{"compound": "Ca5Ge3", "space_group": "I4/mcm", "method": "r²SCAN", "remark": "may be too low, without LO-TO splitting", "high-frequency edge of the phonon DOS [1/cm]": 243}